Computed values

When MoSiGe (P3$_2$12) is calculated with r²SCAN, the E$_{onset}$ (α = 10 μm⁻¹) is 1.119 eV, the spectral reflectance at 589 nm is 53.09 %, the n at 193 nm is 2.338 and the k (193 nm) is 3.631.
When Ag2GeTe3 (Cmc21) is calculated with HISS, the computed minimum direct band gap is 1.011 eV.
When AgZn$_5$ (P$\bar{6}$2m) is calculated with r²SCAN, the lattice parameter a is 4.824 Å and the unit-cell edge length c is 4.320 Å.
We ran r2SCAN+D3(BJ)-ATM on the (100) face of Nb$_2$WTiO$_8$ (Cmmm) (6.8 Å thick) and found that its work function Φ is 4.0 eV.
We ran HSE06 on the (100) face of CsAuClF$_2$ (C2/m) (9.4 Å thick) and found that its IP is 6.7 eV.
We ran rVV10 on FeNb2Te6 (C2/m) and found that its average DOS within approximately ±0.4 eV of the Fermi level is 0.564 states/eV per atom, its spin polarization ratio near the Fermi energy is -28.74 % and its maximum atom-resolved spin moment is 2.451 μB.
When K3Mg2ZnAs3O12 (C2) is calculated with PBEsol+D3(BJ), the computed band-gap energy is 3.7 eV.
When the (110) face of HfZr$_3$NbN$_5$ (I4mm) (9.0 Å thick) is calculated with optPBE-vdW, the work function Φ is 2.7 eV.
When YTaN2O (Pmc21) is calculated with LAK, the cell volume per atom is 13 Å³ per atom.
We ran r2SCAN+SOC on a N$_{\mathrm{C}}$ center (next to 2 Hf, 1 Mo and 3 Zr) in HfZr$_2$MoC$_4$ (P$\bar{1}$) (1-in-16 replacement) and found that its average DOS within approximately ±0.4 eV of the Fermi level is 0.315 states/eV per atom.
When the (010) face of La$_2$Ni$_2$Ga (C2/c) (8.2 Å thick) is calculated with HSEsol, the average DOS within approximately ±0.2 eV of the Fermi level is 0.556 states/eV per atom.
When MgLa$_2$P$_2$ (P4/mbm) is calculated with r²SCAN, the cell volume per atom is 24 Å³ per atom.